{"compound": "ZrGeSi", "space_group": "F222", "system": "in the TiGeSi lattice", "method": "PBEsol", "mean density of states in a window of roughly ±0.2 eV centred on EF [states/eV per atom]": 0.302}
{"compound": "VBGe2", "space_group": "R3m", "method": "PBEsol", "mean density of states in a window of roughly ±0.2 eV centred on EF [states/eV per atom]": 0.426, "average vF [10⁵ m/s]": 5.119}